DFT results

CaZnAs (space group C2/m)
functional: r2SCAN shifted to the HSE06 gap
principal index of refraction at λ = 589 nm with vibration direction 6° from c: 3.95
RI at 589 nm (almost normal to the bc plane): 4.38
RI at 589 nm (along b): 4.67

NaLa$_2$InSe$_4$ (sodium lanthanum indium selenide) (space group P2/m)
functional: r2SCAN+rVV10 shifted to the HSE06 gap
refractive index n at 42° from [100] (λ = 589 nm): 3.00
RI at 589 nm (along b): 3.02
principal index of refraction at λ = 589 nm with vibration direction 23° from c: 3.02